Calculated properties

Q: What does r2SCAN give for an O atom (bonded to 1 In, 2 Ga and 1 Zn; to 2 Ga and 1 Zn without the defect; 3.08 Å from the defect) at interstitial H (charge -1; as a hydroxyl; nearest metals Ga at 2.4 Å, Ga at 2.5 Å, Ga at 2.7 Å, In at 2.8 Å and Ga at 2.9 Å) in amorphous InGaZnO4 (remark: such values missed their lab check; a learned potential made the glass; it may ionize in a larger cell; metals trap two of the electrons, and in HSE06 such forms are almost never as stable as charge +1)?
A: The ¹⁷O quadrupole coupling constant (C_Q) is -1.77 MHz and the quadrupolar asymmetry is 0.68.